Simulation summary

Q: What does r2SCAN+rVV10 give for a 2D sheet of HfNb2Te6 (space group #12) (layer count 1)?
A: The D(E) averaged from about 0.2 eV below to about 0.2 eV above EF is 0.666 states/eV per atom.

Q: What does HSE06 hybrid DFT give for NbPd2 (space group #71)?
A: The calculated energy band gap is 0.00 eV.

Q: What does r2SCAN meta-GGA give for a (11-20) slab of Ru6Pt (space group #166) (6.7 Å slab)?
A: The D(E) averaged from about 0.2 eV below to about 0.2 eV above EF is 1.218 states/eV per atom.

Q: What does GGA-PBEsol give for Co3Pt5 (space group P4/mmm)?
A: The lowest zone-center optical phonon frequency (negative if imaginary) is 54.27 cm^-1.